Formula; Symmetry; observed; Functional; Calculated energy gap [eV]
β-silver(I) iodate; -; AgIO3 (Pca21): band gap 3.4 eV (approximate value); HSE06; 3.8
rhombohedral Cu2MgSn3S8; R-3m, rhombohedral; Cu2MgSn3S8 (cubic, Fd-3m): band gap 1.65 eV (powder); HSE06; 1.4
EuNiGe; P21/c; -; HSE06; 0.0
monoclinic MgHf4S8; C2/m, monoclinic; -; HSE06; 0.0
tetragonal Ba2AmZrO6; P4/mmm, tetragonal; -; r2SCAN; 0.8
C12H12NaO12Yb; C2221; -; HSE06; 3.6
monoclinic SrCaCu; C2/m, monoclinic; -; r2SCAN; 0.0
tetragonal TaMo2O6; P4_2nm, tetragonal; -; GW (G₀W₀@HSE06); 1.1
monoclinic germanium(IV) sulfate; C2/c, monoclinic; -; HSE06; 6.1
monoclinic Rh2BiSb; P2_1/c, monoclinic; -; r2SCAN; 0.0
Ni4Rh3Ir4; Immm; -; r2SCAN; 0.0
monoclinic Ta2V3Mo4; C2/m, monoclinic; -; r2SCAN; 0.0
hexagonal Mg6PdSn2; P-62m, hexagonal; -; r2SCAN; 0.0
orthorhombic KMoO2F3; Imma, orthorhombic; -; HSE06; 5.2
tetragonal RaFe2CmO5; P4/mmm, tetragonal; -; HSE06; 0.2
NpHBr5; C2/c; -; HSE06; 2.5
monoclinic LaMgMnSnO6; Pc, monoclinic; -; HSE06; 3.0
cubic AmPdH3; Pm-3m, cubic; -; HSE06; 0.0
monoclinic NaCuCrTe3; P2_1/m, monoclinic; -; r2SCAN+rVV10; 0.0
monoclinic TlPbGeTe3; P2_1/m, monoclinic; -; r2SCAN+rVV10; 0.0
triclinic Na6P4O10·4H2O; P-1, triclinic; -; HSE06; 5.0
monoclinic Al2TeSeCl2; Cm, monoclinic; -; r2SCAN+rVV10; 2.9
La6ZnSb15; Imm2; -; r2SCAN+rVV10; 0.0
rhombohedral Na6WO6; R-3, rhombohedral; -; HSE06; 4.5